Calculated properties

With PET-MAD-S 1.6 (machine-learned potential), we obtain for tetragonal yttrium niobium germanide YNbGe (No. 129) (remark: doubtful: the cell is unstable against strain in DFT) an arithmetic mean of the Voigt and Reuss shear moduli of 32.02 GPa, a Young's modulus (Voigt–Reuss–Hill average) of 85.17 GPa, a C11 of 114.5 GPa, a C12 of 107.8 GPa, a C13 of 44.12 GPa and a C33 of 134.9 GPa. With GGA-PBEsol, we obtain for CsInS2 (R-3m) an arithmetic mean of the Voigt and Reuss shear moduli of 22.09 GPa, a Young's modulus (Voigt–Reuss–Hill average) of 57.25 GPa, a C11 of 73.45 GPa, a C12 of 35.07 GPa and a C13 of 28.41 GPa. With GGA-PBEsol, we obtain for tetragonal CdZnGeSe4 (No. 82) an arithmetic mean of the Voigt and Reuss shear moduli of 18.57 GPa, a Young's modulus (Voigt–Reuss–Hill average) of 48.05 GPa, a C11 of 62.89 GPa, a C12 of 44.04 GPa and a C13 of 25.97 GPa. Calculations on cubic Mg-Zr-Pt-Ag compound MgZrPtAg (No. 216) with SevenNet-0 (machine-learned potential) yield an arithmetic mean of the Voigt and Reuss shear moduli of 21.31 GPa, a Young's modulus (Voigt–Reuss–Hill average) of 60.42 GPa, a C11 of 137.2 GPa, a C12 of 114.1 GPa, a C44 of 32.10 GPa and a Poisson's ratio (Voigt–Reuss–Hill average) of 0.417. Calculations on rhombohedral strontium lanthanum zirconium oxide SrLa2ZrO6 (No. 146) with SevenNet-l3i5 (machine-learned potential) yield an arithmetic mean of the Voigt and Reuss shear moduli of 43.66 GPa, a Young's modulus (Voigt–Reuss–Hill average) of 114.5 GPa, a C11 of 198.0 GPa, a C12 of 105.0 GPa, a C13 of 61.78 GPa and a C33 of 115.4 GPa. With EAM (force field), we obtain for orthorhombic Co-Al compound CoAl5 (No. 47) an arithmetic mean of the Voigt and Reuss shear moduli of 37.10 GPa, a Young's modulus (Voigt–Reuss–Hill average) of 97.29 GPa, a Poisson's ratio (Voigt–Reuss–Hill average) of 0.311, a longitudinal sound velocity v_l (polycrystalline) of 6.282 km s⁻¹, a transverse elastic wave velocity in the polycrystal of 3.289 km s⁻¹ and an elastic Debye temperature θ_D of 438.0 K. With MACE-MPA-0+D3(BJ) (machine-learned potential), we obtain for BaOCl (C2/m) an arithmetic mean of the Voigt and Reuss shear moduli of 11.72 GPa, a Young's modulus (Voigt–Reuss–Hill average) of 31.17 GPa and a Poisson's ratio (Voigt–Reuss–Hill average) of 0.329. With SevenNet-l3i5 (machine-learned potential), we obtain for monoclinic ordered Hg0.5Cd0.5Se0.75Te0.25 (No. 6) an arithmetic mean of the Voigt and Reuss shear moduli of 11.20 GPa, a Young's modulus (Voigt–Reuss–Hill average) of 30.70 GPa, a Poisson's ratio (Voigt–Reuss–Hill average) of 0.370, a longitudinal sound velocity v_l (polycrystalline) of 2.906 km s⁻¹, a transverse elastic wave velocity in the polycrystal of 1.319 km s⁻¹ and an elastic Debye temperature θ_D of 139.5 K. Calculations on CsK2F3 (P-3m1) with GGA-PBEsol yield an arithmetic mean of the Voigt and Reuss shear moduli of 15.33 GPa, a Young's modulus (Voigt–Reuss–Hill average) of 39.32 GPa, a C11 of 49.12 GPa, a C12 of 18.71 GPa and a C13 of 22.49 GPa. Calculations on Zr5Ga (Cmmm) with GGA-PBEsol yield an arithmetic mean of the Voigt and Reuss shear moduli of 31.73 GPa, a Young's modulus (Voigt–Reuss–Hill average) of 86.40 GPa, a Poisson's ratio (Voigt–Reuss–Hill average) of 0.361, a longitudinal sound velocity v_l (polycrystalline) of 4.562 km s⁻¹, a transverse elastic wave velocity in the polycrystal of 2.125 km s⁻¹ and an elastic Debye temperature θ_D of 259.4 K. With PET-OMAD-S (machine-learned potential), we obtain for CaSn2S3 (I4/mmm) an arithmetic mean of the Voigt and Reuss shear moduli of 24.94 GPa, a Young's modulus (Voigt–Reuss–Hill average) of 65.49 GPa, a C11 of 96.79 GPa, a C12 of 61.53 GPa, a C13 of 17.38 GPa and a C33 of 139.7 GPa. With MACE-MPA-0 (machine-learned potential), we obtain for cubic Zr-Cu-Ag compound Zr6CuAg (No. 200) an arithmetic mean of the Voigt and Reuss shear moduli of 37.77 GPa, a Young's modulus (Voigt–Reuss–Hill average) of 102.1 GPa, a C11 of 182.5 GPa, a C12 of 80.83 GPa, a C44 of 30.92 GPa and a Poisson's ratio (Voigt–Reuss–Hill average) of 0.352. Calculations on triclinic gold gallium telluride AuGaTe2 (No. 1) with GGA-PBEsol yield an arithmetic mean of the Voigt and Reuss shear moduli of 13.25 GPa, a Young's modulus (Voigt–Reuss–Hill average) of 33.48 GPa, a Poisson's ratio (Voigt–Reuss–Hill average) of 0.263, a longitudinal sound velocity v_l (polycrystalline) of 2.303 km s⁻¹, a transverse elastic wave velocity in the polycrystal of 1.306 km s⁻¹ and an elastic Debye temperature θ_D of 142.6 K. Calculations on tetragonal Zr-Ti-Ag compound Zr4TiAg (No. 123) with PET-OMat-S (machine-learned potential) yield an arithmetic mean of the Voigt and Reuss shear moduli of 33.68 GPa, a Young's modulus (Voigt–Reuss–Hill average) of 90.13 GPa, a C11 of 139.2 GPa, a C12 of 52.41 GPa, a C13 of 83.55 GPa and a C33 of 118.0 GPa. Calculations on orthorhombic yttrium scandium aluminum nitride YSc4AlN6 (No. 47) with PET-OMAD-S+D3(BJ) (machine-learned potential) yield an arithmetic mean of the Voigt and Reuss shear moduli of 155.7 GPa, a Young's modulus (Voigt–Reuss–Hill average) of 372.4 GPa, a Poisson's ratio (Voigt–Reuss–Hill average) of 0.196, a longitudinal sound velocity v_l (polycrystalline) of 9.285 km s⁻¹, a transverse elastic wave velocity in the polycrystal of 5.709 km s⁻¹ and an elastic Debye temperature θ_D of 843.4 K. With SevenNet-0 (machine-learned potential), we obtain for hexagonal magnesium hafnium indium carbide MgHf4InC2 (No. 187) an arithmetic mean of the Voigt and Reuss shear moduli of 38.86 GPa, a Young's modulus (Voigt–Reuss–Hill average) of 103.8 GPa, a C11 of 183.8 GPa, a C12 of 77.71 GPa, a C13 of 72.24 GPa and a C33 of 142.8 GPa. Calculations on monoclinic ordered Cd0.25Zn0.25Hg0.5Se0.75Te0.25 (No. 8) with Stillinger-Weber (force field) yield an arithmetic mean of the Voigt and Reuss shear moduli of 22.34 GPa, a Young's modulus (Voigt–Reuss–Hill average) of 58.87 GPa, a Γ-point frequency of the computational cell's topmost phonon branch of 294.3 1/cm, a formation energy referenced to the Cm phases of CdZn3Se3Te and CdHg3Se3Te of 5.533 meV per atom, a Poisson's ratio (Voigt–Reuss–Hill average) of 0.318 and a longitudinal sound velocity v_l (polycrystalline) of 3.459 km s⁻¹. With EAM (force field), we obtain for tetragonal Zr-Ta compound ZrTa (No. 129) an arithmetic mean of the Voigt and Reuss shear moduli of 50.12 GPa, a Young's modulus (Voigt–Reuss–Hill average) of 135.3 GPa, a C11 of 202.0 GPa, a C12 of 133.7 GPa, a C13 of 130.4 GPa and a C33 of 167.5 GPa. With PET-MAD-S 1.6 (machine-learned potential), we obtain for trigonal La-Al-Sn compound LaAlSn2 (No. 164) an arithmetic mean of the Voigt and Reuss shear moduli of 20.03 GPa, a Young's modulus (Voigt–Reuss–Hill average) of 54.03 GPa, a C11 of 92.32 GPa, a C12 of 48.31 GPa, a C13 of 44.51 GPa and a C33 of 79.37 GPa. With SevenNet-l3i5 (machine-learned potential), we obtain for rhombohedral lutetium aluminum gallium nitride LuAl2Ga2N5 (No. 160) (remark: doubtful: the cell is unstable against strain in DFT) an arithmetic mean of the Voigt and Reuss shear moduli of 47.96 GPa, a Young's modulus (Voigt–Reuss–Hill average) of 131.5 GPa, a C11 of 290.5 GPa, a C12 of 112.6 GPa, a C13 of 89.10 GPa and a C33 of 363.0 GPa. With GGA-PBEsol, we obtain for tetragonal rubidium scandium chloride Rb2ScCl5 (No. 123) an arithmetic mean of the Voigt and Reuss shear moduli of 5.28 GPa, a Young's modulus (Voigt–Reuss–Hill average) of 13.96 GPa, a C11 of 22.99 GPa, a C12 of 2.10 GPa and a C13 of 5.26 GPa. Calculations on orthorhombic Hf2Mo2CN2 (No. 44) with PET-OMat-S (machine-learned potential) yield an arithmetic mean of the Voigt and Reuss shear moduli of 128.9 GPa, a Young's modulus (Voigt–Reuss–Hill average) of 328.5 GPa, a Poisson's ratio (Voigt–Reuss–Hill average) of 0.274, a longitudinal sound velocity v_l (polycrystalline) of 6.042 km s⁻¹, a transverse elastic wave velocity in the polycrystal of 3.373 km s⁻¹ and an elastic Debye temperature θ_D of 484.0 K. With PET-OMAD-S (machine-learned potential), we obtain for RuPdAl2 (P4/mmm) an arithmetic mean of the Voigt and Reuss shear moduli of 96.31 GPa, a Young's modulus (Voigt–Reuss–Hill average) of 245.8 GPa, a Γ-point frequency of the computational cell's topmost phonon branch of 332.7 1/cm, a Poisson's ratio (Voigt–Reuss–Hill average) of 0.276, a longitudinal sound velocity v_l (polycrystalline) of 6.206 km s⁻¹ and a transverse elastic wave velocity in the polycrystal of 3.450 km s⁻¹. Calculations on CsRb2Au3 (P4/mmm) with PET-OMat-S (machine-learned potential) yield an arithmetic mean of the Voigt and Reuss shear moduli of 6.90 GPa, a Young's modulus (Voigt–Reuss–Hill average) of 17.26 GPa, a C11 of 20.82 GPa, a C12 of 6.96 GPa, a C13 of 7.01 GPa and a C33 of 20.41 GPa.